Simulation summary

According to PBEsol on HSE06 geometries, a Cu-for-Ti substitution in anatase (titanium dioxide) (charge +2, spin 5/2, about Cs symmetry, nucleus: Ti with 6 O at 1.83 to 2.32 Å, 3.33 Å from the atom with the most spin) (remark: a lower, rearranged state exists) has an integrated spin magnetization in the atom's Voronoi volume of -0.034 electrons.

According to transition-state theory on optB88-vdW//r²SCAN+rVV10 (no better than guessing on published processes), the initial uptake of bis(cyclopentadienyl)dimethylhafnium with no inhibitor on H-passivated Si(100)-2×1 surface (one H per dimer atom) relative to amorphous SiO2 with 4.1 OH groups per nm² (precursor at 10 Pa) (remark: r2SCAN+rVV10 missed its lab check on sticking probabilities; first steps on ideal surfaces, not a film's selectivity; one patch of a glass that a learned potential made; the slab has a lower form; this approach missed its lab check on selectivity) has a log10 uptake rate ratio (H-terminated Si/SiO2) at 150 °C of -10.5, a log10 uptake rate ratio (H-terminated Si/SiO2) at 250 °C of -9.7 and a log10 uptake rate ratio (H-terminated Si/SiO2) at 350 °C of -9.1.